Crystal & Symmetry & Case & Theory & Remark & Energy relative to the Imm2 phase [meV per atom] \\
\hline
SnSi2 & Fm-3m & - & SCAN & doubtful: it includes the strain energy of another functional's geometry & 757.1 \\
2H-silicon carbide & P6$_3$mc, hexagonal & B4-type starting model & DFT (PBE) & doubtful: it includes the strain energy of another functional's geometry & -673.8 \\
SnGe (tin germanide) & P6$_3$mc, hexagonal & - & MACE-MPA-0 (machine-learned potential) & - & -43.59 \\
wurtzite tin carbide & P6$_3$mc, hexagonal & - & PET-MAD-S 1.6 (machine-learned potential) & doubtful: it includes the strain energy of another functional's geometry & -299.2 \\